DFT results

Crystal & Symmetry & System & lab value & Theory & Remark & Result \\
\hline
Ti$_2$S$_3$ & C2/m, No. 12 & - & Ti2S3 (cubic, Fd-3m): density 3.584 g/cm³ & r2SCAN meta-GGA & - & D$_{calc}$ 3.652 g/cm3; mean NN distance 2.414 Å; a-axis length 5.949 Å; b-axis lattice constant 10.29 Å; cell length c 6.032 Å; lattice parameter β (conventional cell) 109.1 ° \\
wurtzite-stannite CdCu$_2$GeS$_4$ & - & - & - & HSE06 hybrid DFT & - & ΔH$_f$ -0.55 eV/atom \\
AlB$_2$N$_3$ & Imm2, No. 44 & pressurized to 6 GPa & - & WC & - & calculated energy band gap 2.99 eV \\
ZnSrOTe & Cmc2$_1$, No. 36 & - & - & DFT (PBEsol) & - & hole effective mass m$_h$* harmonically averaged over directions 0.331 m_0; G$_{VRH}$ 22.76 GPa; modulus of elasticity (Hill average) 59.57 GPa; ν$_H$ 0.309; v$_L$ (polycrystal) 3.927 km/s; S-wave velocity of the polycrystalline material 2.065 km/s \\
HfPdAgIn & F-43m & - & - & DFT (PBEsol) & - & bulk modulus K 145 GPa \\
AuPdRhZr & Pmmm, No. 47 & - & - & r2SCAN meta-GGA & - & a-axis length 3.832 Å; b-axis lattice constant 4.014 Å; cell length c 4.233 Å; D$_{calc}$ 12.69 g/cm3; mean NN distance 2.775 Å \\
Pt$_2$TaSSe$_5$ & P3m1, No. 156 & - & - & rVV10 & without LO-TO splitting & ω$_{max}$(Γ) 301 cm⁻¹ \\
GaInCu$_2$Se$_3$S & Cm, No. 8 & - & - & r2SCAN meta-GGA & - & ΔH$_f$ -0.59 eV/atom \\
V$_2$LuYO$_8$ & I$\bar{4}$, No. 82 & - & - & r2SCAN meta-GGA & doubtful & electron effective mass 2.66 m_0 \\
Cu$_2$P & Fm$\bar{3}$m, No. 225 & - & - & r2SCAN+SOC & - & volume 13.5 Å³/atom \\
ordered Ba$_{0.8}$Sr$_{0.2}$Te & R$\bar{3}$m, No. 166 & - & - & rev-vdW-DF2 & - & volume 42.0 Å³/atom \\
HfZrO4 & P2/c & - & - & DFT (PBEsol) & - & volume 14.0 Å³/atom \\